Calculated properties

G₀W₀@r2SCAN predicts that orthorhombic Be4Ru in Cmcm has a hot-electron lifetime at 2 eV (G0W0) of 6.4 fs, a G0W0 electron inelastic mean free path at 2 eV of 4.1 nm, a G0W0 electron inelastic mean free path at 5 eV of 1.2 nm, an inelastic lifetime τ of 2 eV holes in the G0W0 approximation of 8.6 fs and an inelastic mean free path (IMFP) of 2 eV holes from G₀W₀ of 2.3 nm.
G₀W₀@r2SCAN gives LiSrGe2 in Pnma a hot-electron lifetime at 2 eV (G0W0) of 6.5 fs, a G0W0 electron inelastic mean free path at 2 eV of 2.8 nm, a G0W0 electron inelastic mean free path at 5 eV of 0.9 nm, an inelastic lifetime τ of 2 eV holes in the G0W0 approximation of 4.1 fs and an inelastic mean free path (IMFP) of 2 eV holes from G₀W₀ of 1.5 nm.
G₀W₀@r2SCAN predicts that tetragonal Pt2Sc3 in P4/mbm (start: r²SCAN) has a hot-electron lifetime at 2 eV (G0W0) of 2.71 fs, a G0W0 electron inelastic mean free path at 2 eV of 0.6 nm, an inelastic lifetime τ of 2 eV holes in the G0W0 approximation of 4.2 fs, an inelastic mean free path (IMFP) of 2 eV holes from G₀W₀ of 1.8 nm and a G0W0 electron inelastic mean free path at 5 eV of 0.3 nm.
G₀W₀@r2SCAN predicts that Ti3C2 MXene in P63/mmc has a hot-electron lifetime at 2 eV (G0W0) of 5.1 fs, a G0W0 electron inelastic mean free path at 2 eV of 1.7 nm, a G0W0 electron inelastic mean free path at 5 eV of 0.3 nm, an inelastic lifetime τ of 2 eV holes in the G0W0 approximation of 9.8 fs and an inelastic mean free path (IMFP) of 2 eV holes from G₀W₀ of 2.3 nm.
G₀W₀@r2SCAN predicts that Pt3Au in R-3m has a hot-electron lifetime at 2 eV (G0W0) of 6.2 fs, a G0W0 electron inelastic mean free path at 2 eV of 8.5 nm, a G0W0 electron inelastic mean free path at 5 eV of 2.67 nm, an inelastic lifetime τ of 2 eV holes in the G0W0 approximation of 2.5 fs and an inelastic mean free path (IMFP) of 2 eV holes from G₀W₀ of 1.1 nm.
G₀W₀@r2SCAN predicts that orthorhombic AlTa in Cmmm has a hot-electron lifetime at 2 eV (G0W0) of 9.5 fs, a G0W0 electron inelastic mean free path at 2 eV of 7.2 nm, a G0W0 electron inelastic mean free path at 5 eV of 1.6 nm, an inelastic lifetime τ of 2 eV holes in the G0W0 approximation of 7.4 fs and an inelastic mean free path (IMFP) of 2 eV holes from G₀W₀ of 3.5 nm.
G₀W₀@r2SCAN gives ZnTi4N3 in P63/mmc a hot-electron lifetime at 2 eV (G0W0) of 4.1 fs, a G0W0 electron inelastic mean free path at 2 eV of 0.8 nm, a G0W0 electron inelastic mean free path at 5 eV of 0.2 nm, an inelastic lifetime τ of 2 eV holes in the G0W0 approximation of 3.3 fs and an inelastic mean free path (IMFP) of 2 eV holes from G₀W₀ of 1.3 nm.
G₀W₀@r2SCAN predicts that tetragonal Sn2Au2Ba in P4/nmm has a hot-electron lifetime at 2 eV (G0W0) of 11.1 fs, a G0W0 electron inelastic mean free path at 2 eV of 7.2 nm, a G0W0 electron inelastic mean free path at 5 eV of 1.6 nm, an inelastic lifetime τ of 2 eV holes in the G0W0 approximation of 5.9 fs and an inelastic mean free path (IMFP) of 2 eV holes from G₀W₀ of 3.8 nm.